DFT results

| Crystal | Symmetry | System | Method | Calculated VBM–CBM gap [eV] |
|---|---|---|---|---|
| BaRh2In | R-3m, rhombohedral | (11-20) slab, 4.6 Å thick layer | r2SCAN+SOC | 0.00 |